Calculations on the (001) facet of ordered PbMg₀.₅Zn₃.₅SnO₄ in P1 with RPBE (remark: relaxed again to a volume 10% larger than its try's) yield an energy of hydrogen adsorption with the revised Perdew–Burke–Ernzerhof (RPBE) functional of 0.24 eV, an adsorption energy of OH calculated with the RPBE functional of 0.62 eV and an energy of adsorption of H minus that of OH using the Hammer–Hansen–Nørskov revised PBE (RPBE) functional of -0.38 eV.
Calculations on the (111) surface of ThPd6Sn in Fm-3m with RPBE yield an energy of hydrogen adsorption with the revised Perdew–Burke–Ernzerhof (RPBE) functional of -0.35 eV.
Calculations on the (101) facet of IrRh₅Se₈ in P2/m with RPBE yield an energy of hydrogen adsorption with the revised Perdew–Burke–Ernzerhof (RPBE) functional of 0.14 eV, an energy of sulfur adsorption with the revised Perdew–Burke–Ernzerhof (RPBE) functional of 0.74 eV and a RPBE adsorption energy difference E_ads(H) − E_ads(S) of -0.60 eV.
With RPBE, we obtain for the (101) facet of Ga₃₁Ho₁₆Sb in Cm an energy of hydrogen adsorption with the revised Perdew–Burke–Ernzerhof (RPBE) functional of -0.21 eV.
Calculations on the (111) facet of As₆Mg₄NiRh₆ in I4̄m2 with RPBE yield an energy of hydrogen adsorption with the revised Perdew–Burke–Ernzerhof (RPBE) functional of -0.26 eV, an adsorption energy of CH₃ calculated with the RPBE functional of 0.77 eV and an energy of adsorption of H minus that of CH₃ using the Hammer–Hansen–Nørskov revised PBE (RPBE) functional of -1.04 eV.
With RPBE, we obtain for the (0001) facet of Al₄B₁₂Co₂₅LiNi₁₅Sr in R3m an energy of hydrogen adsorption with the revised Perdew–Burke–Ernzerhof (RPBE) functional of -0.46 eV.
Calculations on the (001) facet of Cu₁₄H₁₆Ni₁₅Ti in P4 with RPBE yield an energy of hydrogen adsorption with the revised Perdew–Burke–Ernzerhof (RPBE) functional of 0.06 eV.
Calculations on the (001) facet of As₁₅Si₁₆TeV₁₆ in P4mm (slab: large) with RPBE yield an energy of hydrogen adsorption with the revised Perdew–Burke–Ernzerhof (RPBE) functional of -0.12 eV, an adsorption energy of OH calculated with the RPBE functional of 0.24 eV and an energy of adsorption of H minus that of OH using the Hammer–Hansen–Nørskov revised PBE (RPBE) functional of -0.36 eV.
With RPBE, we obtain for the (101̄1) facet of Pd₃Se₈ in R3̄ (slab: large) an energy of hydrogen adsorption with the revised Perdew–Burke–Ernzerhof (RPBE) functional of 0.05 eV, an adsorption energy of CO calculated with the RPBE functional of -0.04 eV and an energy of adsorption of H minus that of CO using the Hammer–Hansen–Nørskov revised PBE (RPBE) functional of 0.09 eV.
Calculations on the (110) facet of FePd₁₃ in C2/m with RPBE yield an energy of hydrogen adsorption with the revised Perdew–Burke–Ernzerhof (RPBE) functional of -0.44 eV, an adsorption energy of CO calculated with the RPBE functional of -1.60 eV and an energy of adsorption of H minus that of CO using the Hammer–Hansen–Nørskov revised PBE (RPBE) functional of 1.16 eV.
With RPBE, we obtain for the (001) facet of MnPt₄ in P2/m an energy of hydrogen adsorption with the revised Perdew–Burke–Ernzerhof (RPBE) functional of -0.22 eV.
With RPBE, we obtain for the (311) facet of Nb₃Si₁₆Ta₄W in P222 an energy of hydrogen adsorption with the revised Perdew–Burke–Ernzerhof (RPBE) functional of -0.27 eV, an energy of nitrogen adsorption with the revised Perdew–Burke–Ernzerhof (RPBE) functional of -0.70 eV and a RPBE adsorption energy difference E_ads(H) − E_ads(N) of 0.43 eV.
Calculations on the (001) facet of Ba₄O₇W in P2₁ with RPBE yield an energy of hydrogen adsorption with the revised Perdew–Burke–Ernzerhof (RPBE) functional of 0.36 eV.
Calculations on the (21̄1̄4) facet of C₆Hf₅Nb in P3₁12 with RPBE yield an energy of hydrogen adsorption with the revised Perdew–Burke–Ernzerhof (RPBE) functional of -0.20 eV.
Calculations on the (111) facet of GaNiSi in F4̄3m with RPBE yield an energy of hydrogen adsorption with the revised Perdew–Burke–Ernzerhof (RPBE) functional of -0.31 eV.
With RPBE, we obtain for half-Heusler PtSbSc an energy of hydrogen adsorption with the revised Perdew–Burke–Ernzerhof (RPBE) functional of -0.19 eV.
Calculations on the (001) surface of NdRu2Ge2 in I4/mmm with RPBE yield an energy of hydrogen adsorption with the revised Perdew–Burke–Ernzerhof (RPBE) functional of 0.20 eV, an energy of sulfur adsorption with the revised Perdew–Burke–Ernzerhof (RPBE) functional of -1.23 eV and a RPBE adsorption energy difference E_ads(H) − E_ads(S) of 1.44 eV.
With RPBE, we obtain for the (101) facet of AlCuNi₂Pt₉Zn₃ in P4/mmm an energy of hydrogen adsorption with the revised Perdew–Burke–Ernzerhof (RPBE) functional of -0.54 eV, an adsorption energy of OH calculated with the RPBE functional of -0.02 eV and an energy of adsorption of H minus that of OH using the Hammer–Hansen–Nørskov revised PBE (RPBE) functional of -0.52 eV.
Calculations on the (100) surface of UPt7Ag2 in C2/m with RPBE yield an energy of hydrogen adsorption with the revised Perdew–Burke–Ernzerhof (RPBE) functional of -0.25 eV, an energy of sulfur adsorption with the revised Perdew–Burke–Ernzerhof (RPBE) functional of -0.96 eV and a RPBE adsorption energy difference E_ads(H) − E_ads(S) of 0.71 eV.
With RPBE, we obtain for the (001) facet of Ge₃RhSr in P4/nmm (remark: relaxed again to a c axis 7% longer than its try's) an energy of hydrogen adsorption with the revised Perdew–Burke–Ernzerhof (RPBE) functional of -0.12 eV.
Calculations on the (021) facet of MnO₄Ti₂ in Pnnm with RPBE yield an energy of hydrogen adsorption with the revised Perdew–Burke–Ernzerhof (RPBE) functional of 0.09 eV.
Calculations on the (001) facet of AlCo₂Nd in Pmma with RPBE yield an energy of hydrogen adsorption with the revised Perdew–Burke–Ernzerhof (RPBE) functional of -0.47 eV, an energy of nitrogen adsorption with the revised Perdew–Burke–Ernzerhof (RPBE) functional of -0.73 eV and a RPBE adsorption energy difference E_ads(H) − E_ads(N) of 0.26 eV.
Calculations on the (100) facet of antiperovskite InNNi₃ (slab: large) with RPBE yield an energy of hydrogen adsorption with the revised Perdew–Burke–Ernzerhof (RPBE) functional of -0.20 eV, an adsorption energy of CH₃ calculated with the RPBE functional of 0.97 eV and an energy of adsorption of H minus that of CH₃ using the Hammer–Hansen–Nørskov revised PBE (RPBE) functional of -1.17 eV.
Calculations on the (11-20) surface of Ru2ZnSn in P63/mmc with RPBE yield an energy of hydrogen adsorption with the revised Perdew–Burke–Ernzerhof (RPBE) functional of -0.50 eV, an adsorption energy of OH calculated with the RPBE functional of -0.10 eV and an energy of adsorption of H minus that of OH using the Hammer–Hansen–Nørskov revised PBE (RPBE) functional of -0.40 eV.
With RPBE, we obtain for the (001) surface of LiZr4O4N2 in P2/m (slab: large) an energy of hydrogen adsorption with the revised Perdew–Burke–Ernzerhof (RPBE) functional of 0.37 eV.
With RPBE, we obtain for the (0001) facet of Ga₂IrLiMg₃Pt in P3̄m1 (slab: large) an energy of hydrogen adsorption with the revised Perdew–Burke–Ernzerhof (RPBE) functional of -0.18 eV, an adsorption energy of CH₃ calculated with the RPBE functional of 1.11 eV and an energy of adsorption of H minus that of CH₃ using the Hammer–Hansen–Nørskov revised PBE (RPBE) functional of -1.29 eV.
With RPBE, we obtain for Ga₂Ni₃Zn in P3̄m1 (slab: large) an energy of hydrogen adsorption with the revised Perdew–Burke–Ernzerhof (RPBE) functional of -0.27 eV, an adsorption energy of CH₃ calculated with the RPBE functional of 1.14 eV and an energy of adsorption of H minus that of CH₃ using the Hammer–Hansen–Nørskov revised PBE (RPBE) functional of -1.41 eV.
Calculations on the (111) facet of IrNiP in P4/nmm (slab: large) with RPBE yield an energy of hydrogen adsorption with the revised Perdew–Burke–Ernzerhof (RPBE) functional of -0.57 eV, an energy of sulfur adsorption with the revised Perdew–Burke–Ernzerhof (RPBE) functional of -1.83 eV and a RPBE adsorption energy difference E_ads(H) − E_ads(S) of 1.26 eV.
With RPBE, we obtain for the (110) surface of NbIn4 in Im-3m an energy of hydrogen adsorption with the revised Perdew–Burke–Ernzerhof (RPBE) functional of -0.23 eV, an adsorption energy of OH calculated with the RPBE functional of -0.90 eV and an energy of adsorption of H minus that of OH using the Hammer–Hansen–Nørskov revised PBE (RPBE) functional of 0.66 eV.
With RPBE, we obtain for the (10-10) surface of Pd3PtSb4 in P63/mmc an energy of hydrogen adsorption with the revised Perdew–Burke–Ernzerhof (RPBE) functional of -0.07 eV, an adsorption energy of CO calculated with the RPBE functional of -0.58 eV and an energy of adsorption of H minus that of CO using the Hammer–Hansen–Nørskov revised PBE (RPBE) functional of 0.51 eV.
Calculations on the (001) facet of Al₂₀Ga₃Nb₅Sc₂ in Amm2 with RPBE yield an energy of hydrogen adsorption with the revised Perdew–Burke–Ernzerhof (RPBE) functional of -0.21 eV, an energy of nitrogen adsorption with the revised Perdew–Burke–Ernzerhof (RPBE) functional of -0.96 eV and a RPBE adsorption energy difference E_ads(H) − E_ads(N) of 0.75 eV.
Calculations on the (0001) surface of Zr2CO in R-3m (slab: large) with RPBE yield an energy of hydrogen adsorption with the revised Perdew–Burke–Ernzerhof (RPBE) functional of -0.92 eV.